Calculations on triclinic Ca4Zr4Ge7BO28 (P1, #1) with r2SCAN meta-GGA yield a density of 4.28 g/cc, a formation energy ΔE_cp relative to the most competing phases of 53 meV/atom and an energy of cohesion of 5.93 eV atom⁻¹.
Calculations on hexagonal Ba3Co(CN)3 (P63/m, #176) with r2SCAN+rVV10 yield a density of 4.50 g/cc, a formation energy ΔE_cp relative to the most competing phases of -124 meV/atom and an energy of cohesion of 5.68 eV atom⁻¹.
With r2SCAN meta-GGA, we obtain for rhombohedral LuCuO2 (R-3m, #166) a density of 7.76 g/cc, a formation energy ΔE_cp relative to the most competing phases of 31 meV/atom and an energy of cohesion of 6.05 eV atom⁻¹.
With r2SCAN meta-GGA, we obtain for KNaPrNbO5 (P4/nmm) a density of 4.55 g/cc and a formation energy ΔE_cp relative to the most competing phases of -22 meV/atom.